| compound | space group | theory | plasma energy ħω_p [eV] | rms band velocity at the Fermi level [×10⁵ m/s] | ρ·λ [×10⁻¹⁶ Ω m²] | lowest plasma frequency ω$_{p}$ [eV] | largest principal value of ω$_{p}$ [eV] | ρ$_{0λ}$ along the best axis [×10⁻¹⁶ Ω m²] |
|---|---|---|---|---|---|---|---|---|
| Zr2Rh5GaB2 | P4/mbm | r²SCAN | 3.95 | 4.67 | 15.7 | 1.89 | 6.29 | 6.49 |
| Au2 In1 Sr1 Zn1 | I$\bar{4}$m2 | r²SCAN | 5.92 | 7.99 | 12.1 | 5.09 | 6.29 | 10.4 |
| Al1 Pr1 Pt1 | Pnma | r²SCAN | 3.10 | 3.58 | 20.9 | 2.57 | 3.43 | 18.0 |
| Fe1 Pt1 Ru1 Ta1 | Pmmm | r²SCAN | 4.70 | 5.28 | 13.0 | 4.49 | 4.82 | 12.7 |
| Ba2Ga3Sn | Fmmm | r²SCAN | 1.56 | 3.16 | 69.2 | 1.22 | 1.74 | 56.8 |
| Ba1 Ca2 Ir1 | Cmcm | r2SCAN+rVV10 | 2.71 | 3.95 | 27.3 | 2.52 | 2.82 | 25.5 |
| Co1 Ho1 In5 | P4/mmm | r²SCAN | 4.42 | 7.34 | 19.1 | 3.50 | 4.82 | 16.4 |
| Au2 Bi1 Sn1 | Pm | r²SCAN | 7.75 | 11.2 | 9.61 | 6.98 | 8.15 | 8.75 |
| Br8 K1 V2 | C2/m | r2SCAN+U+rVV10 | 0.46 | 0.76 | 197 | 0.41 | 0.52 | 150 |
| Ba1 In2 La2 Mg2 | R$\bar{3}$m | r²SCAN | 1.11 | 2.02 | 85.9 | 0.73 | 1.26 | 69.0 |
| Cu4 Mg1 Sc5 | P4/mmm | r²SCAN | 4.42 | 4.61 | 12.1 | 3.68 | 4.74 | 10.5 |
| Pd2 Sn4 Y3 | C2/m | r²SCAN | 3.15 | 4.01 | 21.9 | 2.68 | 3.53 | 18.1 |
| Ag2PbBiF8 | P-1 | r²SCAN | 0.73 | 0.71 | 69.2 | 0.45 | 0.92 | 44.8 |
| Ga2 Ir1 Ti3 | P4/mmm | r²SCAN | 4.04 | 3.77 | 12.0 | 3.42 | 4.32 | 10.5 |
| Au4 Sc1 Zn6 | P$\bar{6}$m2 | r²SCAN | 5.60 | 7.61 | 12.8 | 5.29 | 6.17 | 10.7 |
| KTiS2 | R3m | r²SCAN | 1.45 | 2.44 | 58.9 | 0.21 | 1.77 | 39.7 |
| La4SbTeS2 | Imma | r2SCAN+rVV10 | 2.63 | 4.02 | 31.3 | 2.37 | 2.96 | 24.8 |
| Co3 W1 | P$\bar{6}$m2 | r²SCAN | 4.79 | 3.36 | 8.68 | 1.92 | 5.71 | 6.25 |
| ordered Ba$_{0.5}$Ca$_{0.5}$Au | Amm2 | r²SCAN | 3.79 | 4.96 | 18.8 | 2.95 | 4.35 | 15.4 |
| Zr2IrZn6 | P-3m1 | r²SCAN | 2.97 | 3.73 | 22.4 | 2.46 | 3.78 | 14.0 |
| In1 Pd9 V2 | P4/mmm | r²SCAN | 3.09 | 3.26 | 18.8 | 1.40 | 3.66 | 13.8 |
| Ga3 Ge1 Pd4 Sr2 | P$\bar{4}$m2 | r²SCAN | 4.64 | 6.03 | 14.4 | 3.18 | 5.22 | 11.5 |
| Gd2Ni7 | R-3m | r²SCAN | 2.77 | 2.29 | 17.0 | 2.26 | 2.99 | 15.1 |
| Ca2 Mg1 Sr1 | P4/mmm | r²SCAN | 4.24 | 5.05 | 15.1 | 4.17 | 4.40 | 13.6 |